r2SCAN meta-GGA gives a neutral silicon vacancy (site 1 of 2) in ordered Ge0.25Si0.75O2 (space group Cmmm, #65) (supercell size: 24 atoms) a total magnetization of the cell of 3.97 μB and a maximum atom-resolved spin moment of 0.495 μB.
GGA-PBEsol predicts that the (100) surface of LaCuCoGe2 (space group I-4m2) (6.2 Å film) (remark: doubtful) has a maximum atom-resolved spin moment of 0.000 μB.
PBE+D3(BJ) gives the (10-10) surface of Mg2ZnO3 (space group P-3m1, #164) (t_film = 10.4 Å) a conduction band minimum below the vacuum level of 3.86 eV.
PET-OMat-S+D3(BJ) (machine-learned potential) gives a two-dimensional structure of GaS (space group R-3m, #166) (3-layer) a cleaving energy of 0.30 J/m².
GGA-PBEsol gives the (100) surface of ordered Ta0.5Nb0.5Sb (space group Imm2, #44) (t_film = 3.7 Å) a work function Φ of 4.85 eV.
PBE+D3(BJ) predicts that Al substituting for In (site 3 of 3) in In3GaS4 (space group P3m1) (1 in 12) has a unit-cell parameter a of 3.777 angstrom, a c of 16.02 angstrom, an average distance from the dopant site to its 4 nearest neighbors of 2.399 angstrom and a relative change in mean atomic volume of -1.268 %.
GGA-PBE predicts that the (010) surface of Ta4VC5 (space group Immm) (6.6 Å film) has an electronic DOS in a window of about ±0.2 eV centered on the Fermi energy of 0.366 states/eV per atom.
vdW-DF-cx gives a sheet of ZnCl2 (space group P42/nmc) (2 layers) a calculated smallest direct gap of 4.157 eV.
GGA-PBEsol predicts that the (001) surface of Ti3CuAl2 (space group P2/m, #10) (t_film = 6.8 Å) has a work function Φ of 4.22 eV.
r2SCAN meta-GGA predicts that F substituting for O (4-fold site) in Li2GeO3 (space group Cmc21) (1 in 18) has a unit-cell parameter a of 9.683 angstrom, a unit cell dimension b of 5.447 angstrom, a c of 4.872 angstrom, an average distance from the dopant site to its 4 nearest neighbors of 1.979 angstrom and a relative change in mean atomic volume of 1.389 %.
GGA-PBE gives the (010) surface of In2GaP2As (space group Imm2, #44) (t_film = 6.2 Å) a calculated smallest direct gap of 0.846 eV.
DFT-LDA gives a neutral silicon vacancy in alpha-quartz SiO2 (space group P3121, #152) (in the silicon-rich limit, using a cell of 27 atoms) (remark: doubtful: it includes the strain energy of another functional's geometry) a formation enthalpy of 17.03 eV.
SevenNet-0 (machine-learned potential) gives the (11-20) surface of NaLuS2 (space group R-3m, #166) (t_film = 5.7 Å) an E_surf of 0.93 J/m².
GGA-PBEsol gives ordered Sn0.75Si0.25 (space group I-42d, #122) a volume per atom of 23.9 Å³ per atom.
PBE+D3(BJ) predicts that As substituting for Se (next to 3 Hf) in HfZrS3Se (space group P3m1) (1 in 6) has a unit-cell parameter a of 3.630 angstrom, a c of 23.23 angstrom, an average distance from the dopant site to its 3 nearest neighbors of 2.685 angstrom and a relative change in mean atomic volume of -0.944 %.
PET-OMat-S (machine-learned potential) gives CoPd2Ni (space group Pmmm, #47) (remark: without LO-TO splitting) a top zone-centre optical mode of 227 1/cm.